At the r2SCAN level, Cs2NaInI4 (P2/m) (+1% biaxial strain in the (001) plane) shows a V/N of 48 Å3/atom. According to HSE06, monoclinic intermetallic CoPdNi4 (P2/m) (remark: doubtful: the cell isn't fully relaxed) has a net magnetization of 1.0 μ_B/atom. According to AFQMC, monoclinic Na2HOBr (P21/m) has a cohesive energy (E_coh) of 3.372 eV atom⁻¹. According to vdW-DF3-opt2, orthorhombic germanium ditelluride (Pbcn) (remark: without LO-TO splitting) has a highest Γ-point phonon frequency of 151 1/cm. According to HISS, trigonal Al2Ga3BP6 (P3m1) (lattice parameters set to Ga3Al2BAs6 values) has a calculated electronic band gap of 1.7 eV. At the LDA level, orthorhombic intermetallic VRh (Cmmm) (remark: without LO-TO splitting) shows a highest Γ-point phonon frequency of 318 1/cm. According to r2SCAN, KHg2BSe2S2 (Pmn21) (on the lattice of AgHg2BSe2S2) (remark: doubtful: this method may have relaxed the cell to another structure than the given one) has a calculated electronic band gap of 1.0 eV. According to r2SCAN, orthorhombic intermetallic NbMo4 (Fmmm) has a density of 9.849 g/cc, a mean nearest-neighbor separation of 2.732 Å and a mean separation ⟨d⟩ between niobium and its 8 closest neighbors of 2.785 Å. At the PBEsol level, rhombohedral Al8PAs3Sb4 (R3m) shows a transverse wave speed c_T in a polycrystalline solid of 2.932 km s⁻¹ and a Θ_D (elastic) of 329.8 K. According to r2SCAN, trigonal strontium indium tin hydride SrInSnH (P3m1) has a highest Γ-point phonon frequency of the simulation cell of 1141 1/cm. According to HISS, trigonal strontium manganese iodide Sr2MnI6 (P-31m) has a calculated electronic band gap of 4.6 eV. At the MACE-MPA-0 (machine-learned potential) level, tetragonal yttrium copper arsenide YCu5As (P4/mmm) (remark: without LO-TO splitting) shows a highest Γ-point phonon frequency of 195 1/cm. According to HSE06, D03 GaFe3 (applied [001]–[110] shear of +6.75%) (remark: doubtful: the cells may be in different spin or electronic states, so their differences needn't come from the stated change) has a lowest ω_opt(Γ) (< 0 if imaginary) of 172.9 1/cm. According to HSE06, orthorhombic AlGa5N4Sb2 (Pmm2) has a V/N of 15 Å3/atom. At the r2SCAN+rVV10 level, monoclinic hafnium zirconium molybdenum selenide Hf2ZrMoSe8 (C2/m) (remark: not the ground state) shows a lowest ω_opt(Γ) (< 0 if imaginary) of 56.87 1/cm. At the r2SCAN+SOC level, rhombohedral barium lanthanum tin oxide BaLa2SnO6 (R3) (+1.5% uniaxial strain parallel to [0001]) shows a V/N of 17 Å3/atom.